Simulation summary

- Ni2AgAl2 (space group R-3m): PET-OMat-S (machine-learned potential) volume 13.8 Å³ per atom
- Pb3WS6 (lead tungsten sulfide) (space group Fm-3m): DFT-PBE volume 26.3 Å³ per atom